Within optB86b-vdW, a neutral C interstitial in Al3GeIrSnY3 (space group P3, trigonal) (27-atom cell, from the pure elements) (remark: doubtful: it includes the strain energy of another functional's geometry) is found to have an E_form of 1.4 eV.

Within r²SCAN+D3(BJ), a neutral Se vacancy defect in AgLaOSe (space group P4/nmm, tetragonal) (32-atom cell, from the pure elements) is found to have an E_form of 2.6 eV.

Within r2SCAN, a neutral In vacancy defect (4-fold site) in Co3In7 (space group Im-3m, cubic) (40-atom cell, In-rich) is found to have an E_form of 1.7 eV.

Within r²SCAN+D3(BJ)-ATM, a neutral Al vacancy in Ta3AlB8 (space group P6/mmm) (48-atom cell, from the pure elements) (remark: doubtful) is found to have an E_form of -0.3 eV.